* V$_3$SnN [#221]: hybrid DFT (HSE06) bulk modulus 226 GPa
* TiTaP [Pmmn]: MACE-MPA-0 (machine-learned potential) (remark: doubtful: it relaxed to a cell whose proportions differ from the given one's by over 8%) bulk modulus 177 GPa
* TiRh$_4$ [#139]: MACE-MPA-0 (machine-learned potential) bulk modulus 215 GPa
* Hf$_2$TaAu [#123]: DFT-PBEsol bulk modulus 153 GPa
* Ca6Al3GaAs8 [P1]: DFT-PBEsol bulk modulus 53 GPa
* lutetium sesquiselenide [#12]: PET-OMAD-S (machine-learned potential) bulk modulus 34 GPa
* CsKZnSiTe$_4$ [#23]: PET-OMat-S+D3(BJ) (machine-learned potential) bulk modulus 22 GPa
* Mg$_4$Nb$_2$Pd$_3$Au$_3$ [#139]: DFT-PBEsol bulk modulus 126 GPa
* HfZr$_3$Ru$_4$Sb$_4$ [#215]: PET-MAD-S 1.6 (machine-learned potential) bulk modulus 118 GPa
* AlHf2Ti [P4/mmm]: MACE-MPA-0 (machine-learned potential) bulk modulus 120 GPa
* SrAg2S2 [P-3m1]: HISS+SOC bulk modulus 60 GPa
* Cu2CdGeS3Se [Cm]: SevenNet-0 (machine-learned potential) bulk modulus 64 GPa
* Cd6HgSe3Te4 [R3m]: Stillinger-Weber (force field) bulk modulus 47 GPa
* BaSrPd$_2$Al$_4$ [#38]: PET-OMAD-S (machine-learned potential) bulk modulus 55 GPa
* Ni2InSn [P63/mmc]: PET-OMat-S (machine-learned potential) bulk modulus 109 GPa
* PbZnHg$_2$S$_4$ [#121]: DFT-PBEsol bulk modulus 56 GPa
* AlMoPt6 [P4/mmm]: PET-OMAD-S (machine-learned potential) bulk modulus 252 GPa
* Zn$_4$S$_2$SeTe [#82]: DFT-PBEsol bulk modulus 67 GPa
* Cs4TeHI [I4mm]: DFT-PBEsol bulk modulus 11 GPa
* ScGaAl$_2$N$_4$ [#10]: DFT-PBEsol bulk modulus 238 GPa
* BaSrGa$_4$ [#216]: MACE-MPA-0 (machine-learned potential) bulk modulus 34 GPa
* NaLiTa2S4 [P-3m1]: DFT-PBEsol bulk modulus 90 GPa
* TaWSi2C4 [P3m1]: PET-OMAD-S (machine-learned potential) bulk modulus 218 GPa
* Hg$_3$Zn$_3$S$_4$Te$_2$ [#8]: Stillinger-Weber (force field) bulk modulus 73 GPa